Crystal  Theory  Remark  Result
film of P3̄m1 La₂O₂Se(011̄1) on I4̄2d CuInS₂(101)  r2SCAN+rVV10  -  work of interfacial separation 0.655 J m⁻²; minimum distance across the interface d_min 2.06 Å; interface dipole Δ -1.10 eV
film of P4̄2₁m BaS₃(001) on P4/nmm Ba₂OTe(001)  r2SCAN+rVV10  -  work of interfacial separation 0.304 J m⁻²; minimum distance across the interface d_min 3.31 Å; interface dipole Δ 0.502 eV
film of P6₃/mmc Mg(0001) on P2₁/c La₂SiO₅(010), coincidence cell 2  r2SCAN+rVV10  this method failed a lab check: work of separation  work of interfacial separation 0.816 J m⁻²
film of Pm3̄m TmAu(110) on R3m BaTiO₃(112̄0)  r2SCAN+rVV10  this method failed a lab check: work of separation  work of interfacial separation 1.80 J m⁻²
I4/mmm In(101) on Pm-3m ZrRh3(100), fit 2  r2SCAN+rVV10  -  work of interfacial separation 3.54 J m⁻²; minimum distance across the interface d_min 2.63 Å; contact potential difference V_CPD -0.757 eV
film of I4/mcm Pt₃Ge(101) on Fd3̄m ScNi₂(111)  r2SCAN+rVV10  -  work of interfacial separation 4.30 J m⁻²; minimum distance across the interface d_min 2.35 Å; contact potential difference V_CPD 1.61 eV
film of Pm3̄m LaSn₃(111) on P6₃/mmc Tm(0001)  r2SCAN+rVV10  -  work of interfacial separation 2.44 J m⁻²; minimum distance across the interface d_min 3.16 Å; contact potential difference V_CPD 0.201 eV
film of Pnma PrScO₃(001) on Fm3̄m Mg₂Sn(110)  r2SCAN+rVV10  -  work of interfacial separation 1.47 J m⁻²; minimum distance across the interface d_min 1.93 Å; interface dipole Δ -1.63 eV
film of P2/c MgWO₄(110) on Pca2₁ HfO₂(110)  r2SCAN+rVV10  -  work of interfacial separation 3.02 J m⁻²; minimum distance across the interface d_min 1.97 Å; interface dipole Δ 0.682 eV
film of Fm3̄m Th(111) on P6₃/mmc Pt₂Si₃(0001)  r2SCAN+rVV10  -  work of interfacial separation 3.17 J m⁻²; minimum distance across the interface d_min 2.83 Å; contact potential difference V_CPD -0.516 eV
film of Fm3̄m RbF(100) on Fd3̄m Si(100), coincidence cell 2  r2SCAN+rVV10  -  work of interfacial separation 0.481 J m⁻²; minimum distance across the interface d_min 1.71 Å; interface dipole Δ -2.46 eV
I-42m Cu2ZnGeS4(110) on F-43m TiNiSn(110)  r2SCAN+rVV10  -  work of interfacial separation 2.07 J m⁻²; minimum distance across the interface d_min 2.16 Å; interface dipole Δ 0.785 eV
film of I4₁/amd HfSiO₄(110) on Fm3̄m BaSe(100)  r2SCAN+rVV10  -  work of interfacial separation 0.524 J m⁻²; minimum distance across the interface d_min 2.69 Å; interface dipole Δ 1.42 eV
Pbcn FeAl3Si2(001) on Fm-3m Al(100)  r2SCAN+rVV10  -  work of interfacial separation 2.09 J m⁻²; minimum distance across the interface d_min 2.44 Å; contact potential difference V_CPD 0.326 eV
film of Pm3̄m LaCd(110) on P6₃/mmc Nb₂GaC(0001), coincidence cell 2  r2SCAN+rVV10  -  work of interfacial separation 2.86 J m⁻²; minimum distance across the interface d_min 2.87 Å; contact potential difference V_CPD -1.51 eV
film of Fd3̄m YNi₂(111) on Pa3̄ RuTe₂(111)  r2SCAN+rVV10  this method failed a lab check: work of separation  work of interfacial separation 2.97 J m⁻²
film of C2/m NbAs₂(201̄) on I4̄2d MgGeAs₂(110)  r2SCAN+rVV10  this method failed a lab check: work of separation  work of interfacial separation 1.35 J m⁻²
film of F4̄3m InSb(110) on R3̄c Al₂O₃(011̄2), coincidence cell 2  r2SCAN+rVV10  -  work of interfacial separation 0.565 J m⁻²; minimum distance across the interface d_min 2.37 Å; interface dipole Δ 0.287 eV
film of Pnnm CuSe₂(101) on P4/mmm FePt(001)  r2SCAN+rVV10  -  work of interfacial separation 2.92 J m⁻²; minimum distance across the interface d_min 2.37 Å; contact potential difference V_CPD 0.599 eV
Au(001)–Sr-terminated SrHfO₃(101) (orthorhombic perovskite structure) interface  r2SCAN+rVV10  this method failed a lab check: a work of adhesion's change between two substrates  work of separation (WoS) 0.920 J m⁻²; effective work of adhesion min(W_sep, 2γ_metal) 0.924 J m⁻²; Young contact angle θY 110 °
film of P6̄m2 MoP(101̄0) on Cmcm Fe₃Al₂Si₄(021)  r2SCAN+rVV10  -  work of interfacial separation 2.90 J m⁻²; minimum distance across the interface d_min 2.15 Å; contact potential difference V_CPD 0.870 eV
film of R3̄m Al₄C₃(0001) on R3̄ MgPSe₃(0001)  r2SCAN+rVV10  -  work of interfacial separation 0.371 J m⁻²; minimum distance across the interface d_min 3.23 Å; interface dipole Δ -0.440 eV
film of P2₁/m ZrTe₃(001) on Fm3̄m Ba₂MgWO₆(110)  r2SCAN+rVV10  this method failed a lab check: work of separation  work of interfacial separation 0.406 J m⁻²
Tl(0001) on C-ended WC(0001) (tungsten carbide structure)  r2SCAN+rVV10  -  work of separation (WoS) 2.03 J m⁻²; effective work of adhesion min(W_sep, 2γ_metal) 0.938 J m⁻²; Young contact angle θY 0 °; equilibrium interfacial distance d0 1.99 Å
film of Pm3̄m FeNi₃(111) on Pmmn Cu₃Al(001)  r2SCAN+rVV10  -  work of interfacial separation 3.85 J m⁻²; minimum distance across the interface d_min 2.41 Å; contact potential difference V_CPD 0.276 eV
I4/mmm In(110) on P4/mmm CoPt(001)  r2SCAN+rVV10  -  work of interfacial separation 2.90 J m⁻²; minimum distance across the interface d_min 2.68 Å; contact potential difference V_CPD -1.15 eV
film of P6₃/mmc Ta₃AlC₂(0001) on R3̄m KLaTe₂(0001)  r2SCAN+rVV10  this method failed a lab check: work of separation  work of interfacial separation 0.326 J m⁻²
film of C2/m NbAs₂(201̄) on P2₁/c Ba₃As₁₄(001)  r2SCAN+rVV10  this method failed a lab check: work of separation  work of interfacial separation 0.853 J m⁻²
film of I4/m Nb₅Te₄(110) on I4/mmm In(001)  r2SCAN+rVV10  -  work of interfacial separation 0.694 J m⁻²; minimum distance across the interface d_min 2.97 Å; contact potential difference V_CPD -0.0991 eV
film of Fm3̄m SrO(100) on P6₃mc GaN(101̄0)  r2SCAN+rVV10  -  work of interfacial separation 1.04 J m⁻²; minimum distance across the interface d_min 1.97 Å; interface dipole Δ -2.81 eV
F-43m InP(110) on Fd-3m Ge(110)  r2SCAN+rVV10  -  work of interfacial separation 2.09 J m⁻²; minimum distance across the interface d_min 2.35 Å; interface dipole Δ -0.139 eV
film of F4̄3m ZnS(110) on I4̄2m Cu₂HgGeS₄(001), coincidence cell 2  r2SCAN+rVV10  -  work of interfacial separation 0.383 J m⁻²; minimum distance across the interface d_min 2.34 Å; interface dipole Δ -0.392 eV